Calculated properties

PbHfO3 (Pbam) / AM05 / elastic constant C33: 253 GPa / elastic constant C44: 71.8 GPa / elastic constant C66: 84.5 GPa
BiSbTeSe2 (R3m) / PBEsol / formation energy: -0.28 eV per atom
Ag2CrO4 (Pnma) / r²SCAN / formation energy: -1.17 eV per atom; vs measured: formation enthalpy -712 kJ/mol (298 K)
La3LuSe6 (Pnnm) / PBEsol / formation energy: -2.00 eV per atom
pyrite-type NiS2 (Pa-3) / RPBE (remark: in its own antiferromagnetic order) / magnetic moment: 0.00 μB per atom
KEuGeS4 (P2_1) / revPBE / lattice constant a: 6.837 Å / lattice constant b: 6.898 Å / lattice constant c: 9.018 Å / cell angle β: 106.49 degrees
Pd2HfGa (Fm-3m) / PBE / lattice constant a: 6.432 Å
Ba2YCu3O7 (Pmmm) / PBEsol (remark: without LO-TO splitting) / highest zone-center phonon: 578 cm⁻¹